* Si (silicon) in C2/m: r²SCAN shifted to the HSE06 gap calculated onset above band gap 0.84 eV, onset of direct absorption at 10 per μm 2.88 eV, direct absorption at 589 nm 2.4 per μm, efficiency of an ideal solar cell 0.5 μm thick by direct absorption 12.3 %